Simulation summary

Formula, System, Method, Remark, Result
"anion dissociation (AlFI2⁻ → AlI2⁻ + F, gas phase)", -, ωB97M-V//ωB97X-D3(BJ), not checked against measurements, ΔE of dissociation at 0 K 5.17 eV
"acetic acid adsorbed on hydroxylated wurtzite ZnO(10-10), with 3.0 terminal OH, 3.0 bridging OH and 3.0 H2O per nm²", "coverage 0.75 per nm², reacted: split into C2H3O2 (on Zn) and H (on O), 1 O-H bond opened", HSE06-D3//r²SCAN+rVV10, not checked against measurements; other products may be lower, reactive adsorption energy from the gas (negative if exothermic) -1.08 eV
gas-phase reaction SnCl3I → SnCl2I + Cl, -, a collision-limit estimate on CCSD(T)//PBE0-D3(BJ), not checked against measurements, log₁₀ of the upper-bound high-pressure-limit rate coefficient in s⁻¹ at 200 °C -19.8; log₁₀ of the upper-bound high-pressure-limit rate coefficient in s⁻¹ at 300 °C -13.3; log₁₀ of the upper-bound high-pressure-limit rate coefficient in s⁻¹ at 400 °C -8.7
zinc blende AlP, "Be(Al) defect, charge -1", r2SCAN meta-GGA, -, off-centre shift of beryllium relative to the lattice site 0.00 Å